According to r²SCAN ΔSCF, a Zn atom (neighbours O at 1.91, 1.94, 1.99 and 2.02 Å; nearest metal In at 3.08 Å) in amorphous In-Ga-Zn-O (In:Ga:Zn = 2:2:1) (melt-quench model no. 3, without defects) (remark: not checked against measurements; a learned potential made the glass) has a Zn 2p BE shift vs. mean Zn BE of the defect-free film of 0.21 eV.
According to r²SCAN with semicore states, a Zn atom (bonded to 4 O at 1.87 to 2.04 Å) in amorphous gallium-zinc oxide (1:5 Ga:Zn) (melt-quench model no. 2, without defects) (remark: such values missed their lab check; a learned potential made the glass) has a zinc-67 quadrupolar coupling C_Q of -19.7 MHz.
According to r²SCAN+rVV10, a free-standing (001) film of 6 cation layers cut from polar orthorhombic (Pca21) ZrO2 (polar axis c, with 1 × (O replaced by N on the positive face and H⁺ added on the negative face) per 27 Å² cell) (remark: not checked against measurements) has a surface formation energy (mean of both faces, relative to the crystal and free NH3 and H2O at 0 K) of 2.55 J m⁻², a total energy referenced to the monoclinic (P21/c) bulk crystal and isolated NH3 and H2O at T = 0 K of 741.8 meV per cation and a relative energy of the parent bulk polymorph, referenced to bulk monoclinic P21/c of 34.8 meV per cation.
According to r²SCAN+rVV10, antipolar orthorhombic HfO2 (Pbca) with 12.5 cat.% Gd, 6.25 cat.% Ge and charge-compensating oxygen vacancies (3.12% of O sites) (relaxed lattice parameters and positions (zero stress), one Hf26Gd4Ge2O62 SQS, no configurational averaging) (remark: a more distorted form of the stress-free antipolar phase is lower) has an ECN of Gd of 6.8, a mean bond length around Gd of 2.306 Å, an ECN of Hf of 6.5, a mean bond length around Hf of 2.124 Å, an ECN of Ge of 4.9 and a mean bond length around Ge of 1.862 Å.